According to r²SCAN shifted to the HSE06 gap, KSr2NpO5 [Immm, No. 71] has a refractive index n along [100] at λ = 589 nm of 1.83, an index of refraction along b at a wavelength of 589 nm of 1.83 and a refractive index n in the crystallographic c direction at λ = 589 nm of 1.91.
At the r²SCAN+rVV10 shifted to the HSE06 gap level, C16H10I2O2 [C2/c] shows an index of refraction along b at a wavelength of 589 nm of 1.92, a n(589 nm) at 16° from c of 1.92 and a refractive index at 589 nm in a direction 18° from the a axis of 2.04.
At the r²SCAN+rVV10 shifted to the HSE06 gap level, FrNa2P [Pmmn, No. 59] shows a refractive index n along [100] at λ = 589 nm of 2.83, an index of refraction along b at a wavelength of 589 nm of 2.78 and a refractive index n in the crystallographic c direction at λ = 589 nm of 3.26.
According to r²SCAN shifted to the HSE06 gap, KH3F4 [R-3c, No. 167] has an ordinary index no at 589 nm (E ⊥ c) of 1.35 and a refractive index n in the crystallographic c direction at λ = 589 nm of 1.30.